Computed values

Within r²SCAN, an O atom (bonded to 3 Ga; 3.19 Å from the defect) at an O vacancy (charge 0; the missing O was bonded to 3 Ga; nearest metals Ga at 1.7 Å, Ga at 1.9 Å, Ga at 3.1 Å, Ga at 3.2 Å and Ga at 3.7 Å) in amorphous Ga₂O₃ (remark: such values missed their lab check; a learned potential made the glass; includes a lasting rearrangement of the glass) is found to have a ¹⁷O QCC (C_Q) of 4.78 MHz and a quadrupolar asymmetry of 0.32.

the gas-phase reaction Ti(iBu)4 → TiH(iBu)3 + Me2C=CH2 was studied in ωB97M-V//PBE0-D3(BJ) (remark: not checked against measurements), where its heat of reaction at 298 K (ΔH, negative if exothermic) equals 120.0 kJ mol⁻¹, its free energy change ΔG for the reaction at 298 K, 1 bar equals 69 kJ mol⁻¹, its free energy change ΔG for the reaction at 500 K, 1 bar equals 31 kJ mol⁻¹ and its free energy change ΔG for the reaction at 700 K, 1 bar equals -7 kJ mol⁻¹.

A Sr–H defect pair (Sr_Hf–Hᵢ) in monoclinic hafnium oxide (net spin 1 μB at charge -2 and 0 μB at charge -3) was studied in r2SCAN + one-dimensional multiphonon theory with HSE06 coupling (remark: one charge is never the lowest (negative U); the pair isn't bound at some charges; one vibration describes it poorly; depends on where the coupling is taken; such values missed their lab check badly, and real capture can be far faster), where its electron-capture cross section of the -2 charge state at room temperature, direct multiphonon process equals 2.4e-18 cm².

Within r2SCAN+rVV10, the reaction H(surface) + 1/2 Br2(g) → Br(surface) + 1/2 H2(g) on (100)-(2×1) Si₀.₅Ge₀.₅ with a single H on each dimer atom, after trading 3.3 H per nm² for Br (1.23 nm² cell) (remark: this method missed its lab check on metals; one random arrangement of the alloy) is found to have a mean differential reaction energy over the range from zero to this coverage of -1.45 eV.

the aqueous cleavage of the Si-N bond of Si(OH)3-N(SiH3)2 (a cluster model of silicon nitride) by water (helped by H2SO4) (3 further explicit waters, etchant at 1 mol/L, its parts already together, associative path) was studied in r2SCAN-D4/SMD//B3LYP-D4 (remark: this method missed its lab check; ωB97M-V's Si-N barriers are far below those from measured etch rates), where its Gibbs energy of activation at 25 °C taken as the largest increase from the reactants or any preceding minimum equals 51.4 kJ mol⁻¹ and its log10 k (Eyring, per bond, k in s⁻¹, 25 °C, 1 M preassociated etchant) equals 3.8.

Within ωB97X-D3(BJ), the gas-phase reaction WCl5 + SiH3OSiOSiH3 → W(SiCl(OSiH3)2)Cl4 (second reactant: a molecular model of a twofold Si, which is a silylene; surface modeled: silica) (remark: the new group bends back onto the metal, which a surface may not allow; the bond is only partly broken in the product) is found to have a r(W···Cl) in the product (cleaved bond) of 2.73 angstrom, a Mayer bond order between the formerly bonded W and Cl atoms in the product of 0.34, a length of the newly formed W–Si bond in the product of 2.49 angstrom, a Mayer bond order of the new W-Si bond in the product of 0.88, a length of the newly formed Si–Cl bond in the product of 2.11 angstrom and a Mayer bond order of the new Si-Cl bond in the product of 0.93.

Sr-doped rock-salt MgO (4 Sr replacing Mg in 16 formula units) (one quasi-random cell, stress-free, space group P1, pseudocubic axes a ≤ b ≤ c, single domain at 0 K and fixed strain) was studied in r2SCAN+rVV10 with PBEsol's Born charges and ε∞ (remark: this method missed its lab check; the cell is polar, so this may be a frozen ferroelectric's response; r2SCAN+rVV10 misses the rise in permittivity seen in real (Be,Mg)O films), where its Tr(ε_static)/3 equals 35.2, its total (electronic + ionic) dielectric constant along a equals 37.3, its static dielectric constant along b equals 28.9 and its static dielectric tensor component εcc equals 39.5.

gaseous MoCl4(NMe2)⁺ (singlet, cation of: tetrachloro(dimethylamido)molybdenum) was studied in PBE0-D3(BJ)//ωB97X-D3(BJ), where its singlet–triplet splitting ΔEST (triplet minus singlet, no ZPE) equals 0.37 eV.

A free-standing 3.07 nm thick (111) film of CoSi2 (space group Fm-3m) (30 atomic layers, both faces Si-terminated and cut 0.77 Å above the next Co layer, with 8.2 N atoms/nm² adsorbed in an ordered layer on the top face, 300 K, current along [10-1], by projection on atomic spheres) was studied in r²SCAN (remark: the adsorbed layer is unstable against desorbing as molecules), where its ballistic conductance fraction on the N adatoms equals 2.2 %, its proportion of the total ballistic conductance G_bal in atomic plane 1 from the top (a plane of silicon) equals 1.2 %, its proportion of the total ballistic conductance G_bal in atomic plane 2 from the top (a plane of cobalt) equals 6.2 %, its proportion of the total ballistic conductance G_bal in atomic plane 3 from the top (a plane of silicon) equals 1.0 %, its proportion of the total ballistic conductance G_bal in atomic plane 4 from the top (a plane of silicon) equals 0.9 % and its proportion of the total ballistic conductance G_bal in atomic plane 5 from the top (a plane of cobalt) equals 7.1 %.

Within r2SCAN+rVV10, tetragonal (P42/nmc) Hf0.5Zr0.5O2 with Sc on 6.25% of the cation sites and compensating vacancies on 1.56% of the O sites (clamped to the polar phase's (111) plane at -1% biaxial strain, in its own lowest orientation, one quasi-random Hf15Zr15Sc2O63 cell) is found to have a mean Sc charge state from Bader partitioning, positive for electron loss of 2.12 e, a mean Hf charge state from Bader partitioning, positive for electron loss of 2.73 e, a mean Zr charge state from Bader partitioning, positive for electron loss of 2.69 e and a mean O charge state from Bader partitioning, positive for electron loss of -1.36 e.

Within ωB97M-V/SMD//B3LYP-D4 with 12 explicit outer waters, [Fe(H₂O)₆]^3+ + CH₃O₃S^- <=> [Fe(CH₃O₃S)(H₂O)₅]^2+ + H₂O (aqueous) (ligand, in any protonation state: methanesulfonate) (remark: this method missed its lab check; the method's mean absolute error on like measurements is 1.8 log units) is found to have a log K for binding at 25 °C of 2.8 and a ΔrG⦵(25 °C) of -15.8 kJ mol⁻¹.

interstitial hydrogen near the 4H-SiC(0001)/Al₂O₃ interface (2.5 Å into the 4H-SiC from interface 1, the Si face, (0001), of 4H-SiC against Al2O3, bonded to 1 C + 1 Si at charge +1, bonded to 3 Si at charge -1) was studied in HISS (remark: one site in one model; its depth differs with its charge; the same calculation in HSE06 missed its lab check), where its disproportionation energy U_eff for 2 D^q → D^(q+1) + D^(q−1), q = 0 equals -1.64 eV.